{"formula": "CdCsKO2", "sg": "C2/m", "xc": "WC", "electron effective mass [m0]": 0.29}